Calculated properties

V_As^0 in K2Sc2As2O in I4/mmm (supercell size: 35 atoms) was studied in DFT-PBEsol, where its DOS within ~0.4 eV of EF equals 0.170 states/eV per atom.